InGaZnO4 (P2/m), interstitial N, with its cations ordered, net spin 0 μB at charge +5 and 1 μB at charge +4
functional: HISS
remark: one charge is never the lowest (negative U); an unsure charge correction; such values missed their lab check
E_em for electron capture at q = +5 (vertical, if radiative): 1.63 eV
vertical photoionization energy for hole emission from charge state +5: 2.41 eV

(101) surface of α-cristobalite SiO₂ with a single-silanol density of 4.9 nm⁻², Al atom (in C4H10Al; bonded to 2 C, and to 2 O of the surface) of the adsorbed product of the step O-H* + AlEt3 → O-AlEt2* + C2H6, θ = 0.61 nm⁻²
functional: HSE06 ΔSCF on r2SCAN+rVV10 geometries
remark: its lab check passed, but had no case like this; its calibration, in a metal, may not carry over; the product may have lower forms
Al 2p3/2 binding energy (referenced to the vacuum level of the adsorbate-free surface, calibrated to one measured line): 78.62 eV